{"formula": "V_O–N complex near the a-Al₂O₃/a-InGa₃Zn₂O₈ interface", "case": "in the amorphous InGa₃Zn₂O₈, 2.6 Å away from interface 1", "xc": "DFT-HSE06", "remark": "one site in one model; a metastable level; the glass itself may hold the carrier; this method missed its lab check", "(+1/0) charge transition level above the VBM of amorphous InGa₃Zn₂O₈ [eV]": 2.85, "(0/-1) charge transition level above the VBM of amorphous InGa₃Zn₂O₈ [eV]": 2.00}
{"formula": "O-vacancy defect near the interface of an amorphous HfO₂ film on amorphous InGa₃Zn₂O₈", "case": "0.7 Å from interface 1 in a-InGa₃Zn₂O₈, coordinated by 1 Ga, 1 Hf and 1 Zn", "xc": "HISS", "remark": "one site in one model; a metastable level in HSE06; the glass itself may hold the carrier; includes a wider rearrangement of the stack; not converged with the cell's size; the same calculation in HSE06 missed its lab check", "(+1/0) charge transition level above the VBM of amorphous InGa₃Zn₂O₈ [eV]": 2.91}